DFT results

Q: What does PBEsol ΔSCF on r2SCAN+rVV10 geometries give for a Cl atom (in BCl; bonded to B) of reacted BCl3 (split into BCl (on Mo) and 2 × Cl (on Mo)) on clean Mo(110) (surface concentration Γ = 0.89 nm⁻²) (remark: not checked against measurements; other products may be lower)?
A: The chemical shift of the chlorine 2p3/2 binding energy relative to chlorine bonded to boron in BCl₃ vapour, corrected by adding the work function of the adsorbate-free surface is -3.46 eV.

Q: What does PBEsol ΔSCF on r2SCAN+rVV10 geometries give for a Cl atom (bonded to Si; Cl-Si 2.08 Å; one of 4 alike) of intact adsorbed Si2Cl6 on Si(100)-p(2×2) (clean, buckled dimers) (surface concentration Γ = 0.85 nm⁻²) (remark: not checked against measurements; at best metastable, as a reacted form is lower)?
A: The Cl 2p3/2 core-level shift with respect to Si-bound Cl in gaseous Si₂Cl₆ is -2.20 eV.

Q: What does PBEsol ΔSCF on r2SCAN+rVV10 geometries give for a Cl atom (bonded to Si, and to Ta of the surface) of intact adsorbed SiMe3Cl on adsorbate-free cubic-phase TaN(100) with structural distortion (surface concentration Γ = 0.65 nm⁻²) (remark: not checked against measurements; the thin slab distorts; the surface is metastable, as it has a lower form; the slab is probably too thin, so it may be 0.4 eV off; at best metastable, as a reacted form is lower; the hole is probably overscreened in this small cell)?
A: The core-level Cl 2p3/2 binding-energy shift (relative to Cl bonded to Si in gaseous SiMe3Cl, after adding the adsorbate-free surface's work function) is -0.73 eV.

Task: estimate the r2SCAN ΔSCF on r2SCAN+rVV10 geometries result for a Cl atom (in CH3Cl3Mo; bonded to Mo; one of 3 alike) of the adsorbed product of the step O-MoCl4* + AlMe3 → O-MoMeCl3* + AlMe2Cl (earlier: MoCl5 binds at O-H and loses Cl as HCl) on α-cristobalite SiO₂(101) surface with 4.9 single silanol groups per nm² (surface concentration Γ = 0.61 nm⁻²) (remark: not checked against measurements; the product may have lower forms).
Answer: Cl 2p3/2 core-level shift with respect to H-bound Cl in gaseous HCl -2.63 eV, initial-state component of the Cl 2p3/2 binding energy shift with respect to Cl bound to H in gaseous HCl -0.01 eV and Cl 2p3/2 BE shift due to final-state effects, referenced to Cl bound to H in HCl vapor -2.62 eV

Q: What does r2SCAN ΔSCF on r2SCAN+rVV10 geometries give for a Cl atom (in Cl3MoO; bonded to Mo) of reacted MoOCl4 (split into Cl3MoO (on Cu) and Cl (on Cu)) on bare Cu(111) (coverage 1.14 per nm²) (remark: not checked against measurements; other products may be lower; a charge-transfer final state, so the main line may lie higher)?
A: The chemical shift of the chlorine 2p3/2 binding energy relative to chlorine bonded to molybdenum in MoOCl₄ vapour, corrected by adding the work function of the adsorbate-free surface is -3.30 eV and the final-state relaxation contribution to the Cl 2p3/2 chemical shift from chlorine bonded to molybdenum in the free MoOCl₄ molecule, vacuum-referenced by adding the adsorbate-free surface's work function is -1.96 eV.

Q: What does RPBE ΔSCF on r2SCAN+rVV10 geometries give for a Cl atom (bonded to Al and 2 Ni of the surface) of reacted MoOCl4 (split into Cl3MoO (on Al and Ni) and Cl (on Al and Ni)) on bare NiAl(110) (coverage 1.08 per nm²) (remark: not checked against measurements; other products may be lower)?
A: The chemical shift of the chlorine 2p3/2 binding energy relative to chlorine bonded to molybdenum in MoOCl₄ vapour, corrected by adding the work function of the adsorbate-free surface is -2.12 eV.

Q: What does PBEsol ΔSCF on r2SCAN+rVV10 geometries give for a Cl atom (bonded to Al, and to Ru of the surface; one of 2 alike) of intact adsorbed AlCl3 on clean Ru(0001) (surface concentration Γ = 0.99 nm⁻²) (remark: not checked against measurements; at best metastable, as a reacted form is lower)?
A: The chemical shift of the chlorine 2p3/2 binding energy relative to chlorine bonded to aluminum in AlCl₃ vapour, corrected by adding the work function of the adsorbate-free surface is -2.62 eV.

Task: estimate the HSE06 ΔSCF on r2SCAN+rVV10 geometries result for a Cl atom (bonded to Hf of the surface; accepting an H bond from O) of reacted SOCl2 (split into ClO2S (with O from the slab, on Hf) and Cl (on Hf)) on amorphous HfO₂ with a surface OH density of 6.7 nm⁻² (surface concentration Γ = 0.84 nm⁻²) (remark: not checked against measurements; one small patch, and a learned potential made the glass; other products may be lower).
Answer: Cl 2p3/2 core-level shift with respect to S-bound Cl in gaseous SOCl₂ -4.50 eV

Q: What does r2SCAN ΔSCF on r2SCAN+rVV10 geometries give for a Cl atom (bonded to Si of the surface) of reacted SiHCl3 (split into Cl2HSi (on Ni and Si) and Cl (on Si)) on bare NiSi(010), in the setting Pnma, whose b is the shortest axis (coverage 0.89 per nm²) (remark: not checked against measurements; the thin slab distorts; the surface is metastable, as it has a lower form; other products may be lower)?
A: The chemical shift of the chlorine 2p3/2 binding energy relative to chlorine bonded to silicon in SiHCl₃ vapour, corrected by adding the work function of the adsorbate-free surface is -3.16 eV, the initial-state contribution to the Cl 2p3/2 core-level shift relative to Cl bonded to Si in gas-phase SiHCl₃, with the work function of the adsorbate-free surface added is -0.40 eV and the final-state relaxation contribution to the Cl 2p3/2 chemical shift from chlorine bonded to silicon in the free SiHCl₃ molecule, vacuum-referenced by adding the adsorbate-free surface's work function is -2.76 eV.

Task: estimate the HSE06 ΔSCF on r2SCAN+rVV10 geometries result for a Cl atom (in Cl5Si2; bonded to Si, and to Zn of the surface) of reacted Si2Cl6 (split into Cl5Si2 (on O and Zn) and Cl (on Ga)) on bare amorphous InGaZnO4 (coverage 0.86 per nm²) (remark: not checked against measurements; one small patch, and a learned potential made the glass; other products may be lower).
Answer: Cl 2p3/2 core-level shift with respect to Si-bound Cl in gaseous Si₂Cl₆ -0.03 eV

Task: estimate the r2SCAN ΔSCF on r2SCAN+rVV10 geometries result for a Cl atom (bonded to Ti of the surface) of reacted MoO2Cl2 (split into ClMoO2 (on Si and Ti) and Cl (on Ti)) on bare TiSi₂ (001) substrate (C54 phase) (surface concentration Γ = 0.64 nm⁻²) (remark: not checked against measurements; the thin slab distorts; the surface is metastable, as it has a lower form; other products may be lower).
Answer: chemical shift of the chlorine 2p3/2 binding energy relative to chlorine bonded to molybdenum in MoO₂Cl₂ vapour, corrected by adding the work function of the adsorbate-free surface -4.70 eV, initial-state contribution to the Cl 2p3/2 core-level shift relative to Cl bonded to Mo in gas-phase MoO₂Cl₂, with the work function of the adsorbate-free surface added -2.25 eV and final-state relaxation contribution to the Cl 2p3/2 chemical shift from chlorine bonded to molybdenum in the free MoO₂Cl₂ molecule, vacuum-referenced by adding the adsorbate-free surface's work function -2.45 eV

Q: What does r2SCAN ΔSCF on r2SCAN+rVV10 geometries give for a Cl atom (in Cl4Ta; bonded to Ta; accepting an H bond from O; one of 4 alike) of the adsorbed product of the step O-H* + TaCl5 → O-TaCl4* + HCl on hydroxylated α-Al₂O₃(0001) surface with 15.3 bridging OH groups per nm² (surface concentration Γ = 0.73 nm⁻²) (remark: not checked against measurements; the product may have lower forms)?
A: The Cl 2p3/2 binding energy minus the mean 2p3/2 binding energy of the inequivalent Cl atoms bonded to Ta in gaseous TaCl₅ is -3.52 eV, the initial-state part of the Cl 2p3/2 shift (relative to Cl bonded to Ta in gaseous TaCl5, the mean over its unlike such atoms) is -2.70 eV and the final-state (screening) part of the Cl 2p3/2 shift (relative to Cl bonded to Ta in gaseous TaCl5, the mean over its unlike such atoms) is -0.82 eV.

Task: estimate the r2SCAN ΔSCF on r2SCAN+rVV10 geometries result for a Cl atom (bonded to Al, and to Ir of the surface) of intact adsorbed AlMe2Cl on 0.25 ML O(fcc)/Ir(111)-(2×2) (surface concentration Γ = 0.98 nm⁻²) (remark: not checked against measurements; at best metastable, as a reacted form is lower).
Answer: core-level Cl 2p3/2 binding-energy shift (relative to Cl bonded to Al in gaseous AlMe2Cl, after adding the adsorbate-free surface's work function) -1.47 eV, initial-state part of the Cl 2p3/2 shift (relative to Cl bonded to Al in gaseous AlMe2Cl, after adding the adsorbate-free surface's work function) 1.44 eV and final-state (screening) part of the Cl 2p3/2 shift (relative to Cl bonded to Al in gaseous AlMe2Cl, after adding the adsorbate-free surface's work function) -2.91 eV

Q: What does RPBE ΔSCF on r2SCAN+rVV10 geometries give for a Cl atom (bonded to In, and to Si of the surface; one of 2 alike) of intact adsorbed InCl3 on (111)-oriented CoSi₂ with a bare surface ending in the atomic planes Si, Co, Si (surface concentration Γ = 0.91 nm⁻²) (remark: not checked against measurements; at best metastable, as a reacted form is lower)?
A: The chemical shift of the chlorine 2p3/2 binding energy relative to chlorine bonded to indium in InCl₃ vapour, corrected by adding the work function of the adsorbate-free surface is -2.16 eV.

Q: What does PBEsol ΔSCF on r2SCAN+rVV10 geometries give for a Cl atom (bonded to Al and 2 Ru of the surface) of reacted ClF3 (split into Cl (on Al and Ru), F (on Al and Ru) and 2 × F (on Al)) on bare RuAl(110) (coverage 1.00 per nm²) (remark: not checked against measurements; other products may be lower)?
A: The ΔBE(Cl 2p3/2) vs. Cl bonded to 3 F in gas-phase ClF₃, after adding the work function Φ of the adsorbate-free surface is -8.89 eV.

Task: estimate the PBEsol ΔSCF on r2SCAN+rVV10 geometries result for a Cl atom (in ClMoO2; bonded to Mo; accepting 2 H bonds from N) of the adsorbed product of the step N-H* + MoO2Cl2 → N-MoO2Cl* + HCl on TiN(111) with a full NH adlayer extending the nitrogen sublattice (surface concentration Γ = 1.08 nm⁻²) (remark: not checked against measurements; an idealized termination; the product may have lower forms).
Answer: chemical shift of the chlorine 2p3/2 binding energy relative to chlorine bonded to molybdenum in MoO₂Cl₂ vapour, corrected by adding the work function of the adsorbate-free surface -4.48 eV

Q: What does RPBE ΔSCF on r2SCAN+rVV10 geometries give for a Cl atom (bonded to 3 W of the surface) of reacted TaCl5 (split into Cl4Ta (on W) and Cl (on W)) on clean W(110) (surface concentration Γ = 0.88 nm⁻²) (remark: not checked against measurements; other products may be lower)?
A: The ΔEB(Cl 2p3/2) vs. the mean for inequivalent Ta-bound Cl in TaCl₅(g) after adding the work function Φ of the adsorbate-free surface is -1.61 eV.

Task: estimate the RPBE ΔSCF on r2SCAN+rVV10 geometries result for a Cl atom (in Cl3Hf; bonded to Hf, and to Rh of the surface; one of 2 alike) of the adsorbed product of the step HfCl4 → HfCl3* + Cl* on clean Rh(111) (surface concentration Γ = 1.01 nm⁻²) (remark: not checked against measurements; the product may have lower forms).
Answer: chemical shift of the chlorine 2p3/2 binding energy relative to chlorine bonded to hafnium in HfCl₄ vapour, corrected by adding the work function of the adsorbate-free surface -2.28 eV

Task: estimate the HSE06 ΔSCF on r2SCAN+rVV10 geometries result for a Cl atom (in Cl3Hf; bonded to Hf) of the adsorbed product of the step HfCl4 → HfCl3* + Cl* on bare anatase TiO2(101) (coverage 0.86 per nm²) (remark: not checked against measurements; the product may have lower forms).
Answer: Cl 2p3/2 core-level shift with respect to Hf-bound Cl in gaseous HfCl₄ -2.37 eV

Task: estimate the PBEsol ΔSCF on r2SCAN+rVV10 geometries result for a Cl atom (bonded to Si; accepting an H bond from N; one of 2 alike) of intact adsorbed SiCl4 on NH₂/NH-terminated a-Si₃N₄ (4.3 NH₂ nm⁻², 4.3 NH nm⁻²) (surface concentration Γ = 0.86 nm⁻²) (remark: not checked against measurements; one small patch, and a learned potential made the glass; the surface is metastable, as it has a lower form; a bond of the surface opens).
Answer: Cl 2p3/2 core-level shift with respect to Si-bound Cl in gaseous SiCl₄ -3.41 eV

Q: What does HSE06 ΔSCF on r2SCAN+rVV10 geometries give for a Cl atom (in BCl2; bonded to B; one of 2 alike) of the adsorbed product of the step O-H* + BCl3 → O-BCl2* + HCl on (OH + H)/Ge(100)-(2×1) (one pair per dimer, all OH on one side of the row) (surface concentration Γ = 0.78 nm⁻²) (remark: not checked against measurements; the product may have lower forms)?
A: The Cl 2p3/2 core-level shift with respect to B-bound Cl in gaseous BCl₃ is -2.12 eV.